Computed values

| crystal | space group | case | method | remark | result |
|---|---|---|---|---|---|
| clean Pd(111) | - | Mo atom (bonded to 6 C, and to Pd of the surface) of intact adsorbed Mo(CO)6, 0.95 nm⁻² coverage | r²SCAN on r²SCAN+rVV10 geometries | at best metastable, as a reacted form is lower | Bader effective charge of molybdenum in the ground state 1.36 e; net Bader charge of the core-ionized molybdenum atom, core-hole charge included 1.01 e; Bader electrons gained by the adsorbate upon core-hole creation (overestimates the charge transfer) 0.94 |
| IrSi | Pnma | Mo-for-Si substitution (Mo(Si)) | DFT (r2SCAN) | - | Bader charge on Mo 1.21 e; atomic magnetic moment of molybdenum 0 μ_B; relaxation volume ΔV_rel 6.5 Å^3; nearest Mo–Ir separation 2.43 Å; nearest Mo–Si separation 2.82 Å |
| ScAl | Pm-3m | vacancy-assisted Mo migration, initial configuration Mo on Sc site plus V(Sc), ground-state pair has Mo shifted to the Al site | DFT (r2SCAN) | - | QTAIM (Bader) net atomic charge of Mo at the saddle point -1.43 e; μ(Mo) at the transition state 1.14 μ_B; defect relaxation volume in the saddle-point configuration -10.7 Å^3; d_min(Mo-Al) at the TS 2.56 Å |
| clean Co(0001) | - | Mo atom (bonded to O and 4 Cl, and to 2 Co of the surface) of intact adsorbed MoOCl4, 1.19 nm⁻² coverage | r²SCAN on r²SCAN+rVV10 geometries | at best metastable, as a reacted form is lower | Bader effective charge of molybdenum in the ground state 1.57 e; ground-state local spin moment of Mo -1.53 μ_B |